Calculated properties

Crystal	Symmetry	System	Functional	Remark	Formation energy [eV]
CaS	R-3m	Va(Ca)^{×}, in-plane strain: +1.2% biaxial, plane: (111), cell size: 32 atoms, μ_Ca at the Ca-rich limit	PET-OMat-S+D3(BJ) (machine-learned potential)	-	7.51
Tl3AsSe2S	Cm	Va(Se)^{×}, 28-site supercell, all Δμ = 0 relative to the elemental phases	PET-OMat-S (machine-learned potential)	-	1.31
Hf4C3N	Pm-3m	Va(C)^{×}, 32-site supercell, all Δμ = 0 relative to the elemental phases	DFT-r2SCAN	-	1.97
GaAl2As3	P3m1	Va(Al)^{×} (site 2 of 2), 24-site supercell, all Δμ = 0 relative to the elemental phases	DFT-PBE	doubtful: it includes the strain energy of another functional's geometry	3.44
TaMoN2	P-3m1	neutral N interstitial, 36-atom cell, from the pure elements	DFT (LDA)	-	2.77
Cu2Al3	P-1	Va(Cu)^{×}, Cu-rich limit, 35-atom supercell	DFT-PBEsol	-	0.87
delta-MoN	P6_3mc	O(i)^{×}, Mo-rich limit, 32-atom supercell	DFT (LDA)	doubtful	3.87
stannite Cu2ZnSnS4	-	Va(S)^{×}, 32-site supercell, all Δμ = 0 relative to the elemental phases	PBE+D3(BJ)	doubtful: it includes the strain energy of another functional's geometry	1.90
Ti3NbCN3	R3m	Va(C)^{×}, 32-site supercell, all Δμ = 0 relative to the elemental phases	PET-OMAD-S (machine-learned potential)	-	0.79
PbCdSSe	R3m	Va(Se)^{×}, 28-site supercell, all Δμ = 0 relative to the elemental phases	DFT-PBE	-	1.91
Zr3Ni3Sb4	I-43d	neutral Sb interstitial, 40-atom cell, from the pure elements	r2SCAN+rVV10	-	4.80
In3GaTe4	P3m1	Va(In)^{×} (site 1 of 3), 32-site supercell, all Δμ = 0 relative to the elemental phases	MACE-MPA-0+D3(BJ) (machine-learned potential)	-	1.81